DFT results

ordered Cs3OI0.5Cl0.5 (P-6m2, No. 187); PBE+D3 (remark: doubtful: it includes the strain energy of another functional's geometry); excess enthalpy over a mechanical mixture of P63/mmc Cs3OI and P63/mmc Cs3OCl 9.370 meV atom⁻¹